Simulation summary

rev-vdW-DF2 with HSE06 band edges run on t-zirconium dioxide, Pd_i defect, with the pure elements as reservoirs (remark: a lower state may be missing; not checked against measurements) finished: formation energy ΔEf with the Fermi level at the center of the bandgap = 4.97 eV, most stable charge state with the Fermi level at midgap = 2 e
HSE06 run on rhombohedral antimony(III) telluride (R-3m, no. 166), Mg_Sb defect, with the pure elements as reservoirs (remark: an unsure finite-size correction; not checked against measurements) finished: formation energy ΔEf with the Fermi level at the center of the bandgap = -1.93 eV, most stable charge state with the Fermi level at midgap = -1 e, defect formation energy ΔHD,q (q = -1, EF = EV) = -1.71 eV